Computed values

We ran HSE06 ΔSCF on r2SCAN+rVV10 geometries on a surface Sn atom (bonded to 5 O, and to S of the adsorbate; 1.9 Å below the adsorbate-free surface's top heavy atom) beside the adsorbed product of the step OH* + H2S → SH* + H2O on hydroxylated rutile SnO2(110) with terminal OH groups at 4.7 per nm² and bridging OH groups at 4.7 per nm² (adsorbate coverage of 0.78 per nm²) (remark: its lab check passed, but had no case like this; its calibration, in a metal, may not carry over; the product may have lower forms) and found that its core-level Sn 3d5/2 binding energy (from the vacuum level of the adsorbate-free surface, calibrated to one measured line) is 492.33 eV.